Computed values

| Formula | Symmetry | Functional | Remark | Energy of mixing from SrBi2O6 and SrAs2O6 in the P-31m structure [meV/atom] |
|---|---|---|---|---|
| BiSrAsO6 | P312 | PBEsol+D3(BJ) | doubtful: it includes the strain energy of another functional's geometry | 24.19 |